First-principles data

1. Pd5Au6In (Cmmm, #65): r²SCAN average interband dielectric loss factor ε″ over the 800–2500 nm band 31
2. CaIrAl (Pbcm, #57): r²SCAN average interband dielectric loss factor ε″ over the 800–2500 nm band 27
3. SrPd4CuSb2 (R-3m): r²SCAN average interband dielectric loss factor ε″ over the 800–2500 nm band 23
4. La4Sb2PSe (P2/m, #10): r2SCAN+rVV10 average interband dielectric loss factor ε″ over the 800–2500 nm band 1.8
5. V4Mo2Al3C3 (C2/c, #15): r²SCAN average interband dielectric loss factor ε″ over the 800–2500 nm band 24
6. Sr2Ir2Ge (C2/c): r²SCAN average interband dielectric loss factor ε″ over the 800–2500 nm band 20
7. B2 LiPd: r²SCAN average interband dielectric loss factor ε″ over the 800–2500 nm band 3.3
8. Pd3Zn4 (Immm, #71): r²SCAN average interband dielectric loss factor ε″ over the 800–2500 nm band 25